Computed values

Q: What does DFT-r2SCAN give for an O atom (neighbours In at 2.07 Å (which has 3 O), Zn at 2.09 Å (4 O), In at 2.12 Å (5 O), In at 2.23 Å (6 O); 3.03 Å from the defect) at an O vacancy (charge +1; the missing O was bonded to 2 In and 1 Zn; nearest metals In at 1.5 Å, In at 2.5 Å, Zn at 2.7 Å, Ga at 3.2 Å and In at 3.5 Å) in In-Ga-Zn oxide (amorphous, 3:1:1 metal atomic ratio) (remark: a learned potential made the glass; this form is never the stable one in HSE06)?
A: The l = 0 component of the spin population in the atom's PAW augmentation sphere is 0.006 electrons and the n_p↑ − n_p↓ within the atomic PAW sphere is 0.073 electrons.

Q: What does HSE06 on r2SCAN geometries give for an In atom (neighbours O at 2.05, 2.13, 2.20 and 2.20 Å; nearest metal Zn at 3.18 Å; 3.45 Å from the defect) with the most spin in its sphere at an O vacancy holding one H (charge 0; as H on metal; the missing O was bonded to 2 In and 1 Zn; nearest metals Zn at 1.8 Å, In at 2.1 Å, In at 2.3 Å, In at 3.4 Å and Zn at 3.4 Å) in In-Ga-Zn oxide (amorphous, 2:1:3 metal atomic ratio) (remark: a learned potential made the glass; it may ionize in a larger cell; this form is never the stable one in HSE06)?
A: The l = 0 component of the spin population in the atom's PAW augmentation sphere is 0.063 electrons, the n_p↑ − n_p↓ within the atomic PAW sphere is 0.053 electrons and the local d spin magnetization in the PAW sphere is 0.013 electrons.

Task: estimate the LAK on r2SCAN geometries result for a Zn atom (neighbours O at 1.90, 1.94, 1.99 and 2.33 Å; H at 1.81 Å; nearest metal Zn at 2.78 Å; 1.81 Å from the defect) at interstitial H (charge 0; as H on metal; nearest metals Zn at 1.8 Å, Zn at 2.1 Å, In at 2.6 Å, Zn at 2.8 Å and In at 3.1 Å) in a-InGaZnO4 obtained at a quenching rate of 3 K ps⁻¹ (remark: a learned potential made the glass; the structure isn't a minimum in HSE06; this form is never the stable one in HSE06).
Answer: l = 0 component of the spin population in the atom's PAW augmentation sphere -0.008 electrons, n_p↑ − n_p↓ within the atomic PAW sphere 0.018 electrons and local d spin magnetization in the PAW sphere 0.056 electrons

Q: What does HSE06 on r2SCAN geometries give for an O atom (neighbours Zn at 1.89 Å (which has 4 O), Ga at 2.03 Å (5 O), Ga at 2.29 Å (5 O); H at 0.995 Å; 1.0 Å from the defect) at interstitial H (charge 0; as a hydroxyl; nearest metals Ga at 2.1 Å, Ga at 2.4 Å, Zn at 2.4 Å, Ga at 2.6 Å and Ga at 3.3 Å) in amorphous In-Ga-Zn oxide (In:Ga:Zn = 1:4:1) (remark: a learned potential made the glass; it may ionize in a larger cell; this form is never the stable one in HSE06)?
A: The l = 0 component of the spin population in the atom's PAW augmentation sphere is 0.009 electrons and the n_p↑ − n_p↓ within the atomic PAW sphere is 0.057 electrons.

Q: What does HSE06 on r2SCAN geometries give for a Zn atom (neighbours O at 1.93, 1.95, 1.96 and 2.02 Å; nearest metal Ga at 2.93 Å; 2.79 Å from the defect) at an O vacancy (charge +1; the missing O was bonded to 1 Ga and 2 Zn; nearest metals Ga at 1.8 Å, Zn at 2.0 Å, Zn at 2.7 Å, Zn at 2.8 Å and Zn at 2.8 Å) in a-Ga-Zn-O (cation ratio Ga:Zn = 1:5) (remark: a learned potential made the glass; this form is never the stable one in HSE06)?
A: The l = 0 component of the spin population in the atom's PAW augmentation sphere is -0.002 electrons, the n_p↑ − n_p↓ within the atomic PAW sphere is -0.002 electrons and the local d spin magnetization in the PAW sphere is 0.002 electrons.

Task: estimate the DFT-r2SCAN result for an In atom (neighbours O at 2.14, 2.19, 2.21, 2.25 and 2.34 Å; nearest metal Ga at 3.04 Å; 2.11 Å from the defect) at an O vacancy (charge +1; the missing O was bonded to 1 In and 2 Ga; nearest metals Ga at 1.7 Å, In at 2.1 Å, Ga at 2.4 Å, Ga at 2.7 Å and Ga at 3.5 Å) in a-In-Ga-O (cation ratio In:Ga = 3:1) (remark: a learned potential made the glass; this form is never the stable one in HSE06).
Answer: l = 0 component of the spin population in the atom's PAW augmentation sphere 0.041 electrons, n_p↑ − n_p↓ within the atomic PAW sphere 0.036 electrons and local d spin magnetization in the PAW sphere 0.010 electrons

Q: What does DFT-r2SCAN give for a Zn atom (neighbours O at 1.95, 1.98, 2.04 and 2.10 Å; nearest metal Zn at 2.85 Å; 3.1 Å from the defect) at an O vacancy holding one H (charge 0; as H on metal; the missing O was bonded to 1 In and 2 Zn; nearest metals In at 1.6 Å, Zn at 2.2 Å, Zn at 2.4 Å, Zn at 3.1 Å and Ga at 3.4 Å) in amorphous In-Ga-Zn oxide (In:Ga:Zn = 1:1:2) (remark: a learned potential made the glass; it may ionize in a larger cell; this form is never the stable one in HSE06)?
A: The l = 0 component of the spin population in the atom's PAW augmentation sphere is 0.001 electrons, the n_p↑ − n_p↓ within the atomic PAW sphere is 0.000 electrons and the local d spin magnetization in the PAW sphere is 0.000 electrons.

Task: estimate the HSE06 on r2SCAN geometries result for an In atom (neighbours O at 2.06, 2.09, 2.09, 2.11 and 2.17 Å; nearest metal Ga at 2.99 Å; 3.77 Å from the defect) at interstitial H (charge 0; as H on metal; nearest metals Zn at 1.7 Å, Zn at 1.8 Å, In at 2.9 Å, In at 3.3 Å and In at 3.5 Å) in In-Ga-Zn oxide (amorphous, 2:1:2 metal atomic ratio) (remark: a learned potential made the glass; the structure isn't a minimum in HSE06; this form is never the stable one in HSE06).
Answer: l = 0 component of the spin population in the atom's PAW augmentation sphere -0.003 electrons, n_p↑ − n_p↓ within the atomic PAW sphere -0.001 electrons and local d spin magnetization in the PAW sphere 0.002 electrons

Task: estimate the DFT-r2SCAN result for a Ga atom (neighbours O at 1.84, 1.84 and 1.89 Å; H at 1.97 Å; nearest metal Ga at 2.85 Å; 1.79 Å from the defect) at an O vacancy holding one H (charge 0; as H on metal; the missing O was bonded to 3 Ga; nearest metals Ga at 1.8 Å, Ga at 1.8 Å, Ga at 2.0 Å, Ga at 3.5 Å and Zn at 3.5 Å) in amorphous In-Ga-Zn oxide (In:Ga:Zn = 1:3:2) (remark: a learned potential made the glass; it may ionize in a larger cell; this form is never the stable one in HSE06).
Answer: l = 0 component of the spin population in the atom's PAW augmentation sphere 0.033 electrons, n_p↑ − n_p↓ within the atomic PAW sphere 0.034 electrons and local d spin magnetization in the PAW sphere 0.014 electrons

Q: What does LAK on r2SCAN geometries give for an In atom (neighbours O at 2.09, 2.12, 2.15, 2.16 and 2.16 Å; nearest metal In at 3.17 Å; 5.38 Å from the defect) at an O vacancy (charge +1; the missing O was bonded to 1 In, 2 Ga and 1 Zn; nearest metals In at 1.8 Å, Ga at 2.1 Å, Zn at 2.1 Å, Ga at 2.2 Å and In at 3.8 Å) in In-Ga-Zn oxide (amorphous, 3:1:2 metal atomic ratio) (remark: a learned potential made the glass; it may ionize in a larger cell; this form is never the stable one in HSE06)?
A: The l = 0 component of the spin population in the atom's PAW augmentation sphere is 0.003 electrons, the n_p↑ − n_p↓ within the atomic PAW sphere is 0.001 electrons and the local d spin magnetization in the PAW sphere is 0.000 electrons.

Task: estimate the HSE06 on r2SCAN geometries result for an H atom (neighbours Ga at 1.63 Å (which has 3 O), Zn at 1.92 Å (3 O); nearest O at 2.65 and 2.71 Å) at an O vacancy holding one H (charge 0; as H on metal; the missing O was bonded to 2 Ga and 1 Zn; nearest metals Zn at 1.9 Å, Ga at 2.0 Å, Ga at 2.5 Å, Ga at 2.7 Å and Ga at 3.2 Å) in a-Ga-Zn-O (cation ratio Ga:Zn = 2:1) (remark: a learned potential made the glass; this form is never the stable one in HSE06).
Answer: l = 0 component of the spin population in the atom's PAW augmentation sphere 0.006 electrons

Q: What does DFT-r2SCAN give for an H atom (no metal; nearest O at 2.44 and 2.65 Å; H at 0.748 Å) at an O vacancy holding two H (charge +1; as H2; the missing O was bonded to 1 In, 1 Ga and 1 Zn; nearest metals Ga at 2.0 Å, Zn at 2.0 Å, In at 2.9 Å, Ga at 3.1 Å and Ga at 3.2 Å) in In-Ga-Zn oxide (amorphous, 1:2:1 metal atomic ratio) (remark: a learned potential made the glass; this form is never the stable one in HSE06)?
A: The l = 0 component of the spin population in the atom's PAW augmentation sphere is 0.011 electrons.

Q: What does HSE06 on r2SCAN geometries give for an O atom (neighbours In at 2.07 Å (which has 4 O), Zn at 2.10 Å (5 O), In at 2.12 Å (5 O), In at 2.16 Å (5 O); 2.83 Å from the defect) with the most spin in its sphere at an O vacancy (charge +1; the missing O was bonded to 3 In; nearest metals In at 2.2 Å, In at 2.2 Å, In at 2.4 Å, Zn at 3.2 Å and Zn at 3.4 Å) in a-In-Zn-O (cation ratio In:Zn = 1:1) (remark: a learned potential made the glass; it may ionize in a larger cell; this form is never the stable one in HSE06)?
A: The l = 0 component of the spin population in the atom's PAW augmentation sphere is 0.011 electrons and the n_p↑ − n_p↓ within the atomic PAW sphere is 0.080 electrons.

Task: estimate the HSE06 on r2SCAN geometries result for an O atom (neighbours Ga at 1.80 Å (which has 3 O), Ga at 1.91 Å (5 O), Zn at 1.95 Å (5 O); 2.93 Å from the defect) at an O vacancy holding one H (charge 0; as H on metal; the missing O was bonded to 3 Ga; nearest metals Ga at 1.9 Å, Ga at 1.9 Å, Ga at 2.0 Å, Ga at 3.6 Å and Zn at 3.7 Å) in a-Ga-Zn-O (cation ratio Ga:Zn = 5:1) (remark: a learned potential made the glass; this form is never the stable one in HSE06).
Answer: l = 0 component of the spin population in the atom's PAW augmentation sphere 0.005 electrons and n_p↑ − n_p↓ within the atomic PAW sphere 0.048 electrons

Q: What does HSE06 on r2SCAN geometries give for an In atom (neighbours O at 2.02, 2.04, 2.29, 2.30 and 2.31 Å; nearest metal Zn at 3.11 Å; 5.12 Å from the defect) at an O vacancy holding one H (charge 0; as H on metal; the missing O was bonded to 3 In; nearest metals In at 1.7 Å, Zn at 2.4 Å, In at 2.5 Å, Zn at 2.5 Å and Zn at 3.2 Å) in amorphous In-Zn oxide (In:Zn = 2:1) (remark: a learned potential made the glass; the structure isn't a minimum in HSE06; it may ionize in a larger cell; this form is never the stable one in HSE06)?
A: The l = 0 component of the spin population in the atom's PAW augmentation sphere is 0.001 electrons, the n_p↑ − n_p↓ within the atomic PAW sphere is 0.000 electrons and the local d spin magnetization in the PAW sphere is 0.000 electrons.

Task: estimate the HSE06 on r2SCAN geometries result for a Zn atom (neighbours O at 1.91, 2.00, 2.06 and 2.09 Å; nearest metal Zn at 2.66 Å; 4.35 Å from the defect) at an O vacancy (charge +1; the missing O was bonded to 2 Ga and 2 Zn; nearest metals Ga at 1.7 Å, Zn at 2.0 Å, Ga at 2.5 Å, Zn at 2.7 Å and Zn at 2.9 Å) in a-Ga-Zn-O (cation ratio Ga:Zn = 1:1) (remark: a learned potential made the glass; this form is never the stable one in HSE06).
Answer: l = 0 component of the spin population in the atom's PAW augmentation sphere 0.002 electrons, n_p↑ − n_p↓ within the atomic PAW sphere 0.001 electrons and local d spin magnetization in the PAW sphere 0.000 electrons